{"compound": "PtZrSSe3", "space_group": "Pm, No. 6", "method": "r²SCAN+D3(BJ)", "volume [Å³/atom]": 22.4}
{"compound": "titanium dibromide", "space_group": "C2/m, No. 12", "method": "r²SCAN+D3(BJ)", "volume [Å³/atom]": 23.4}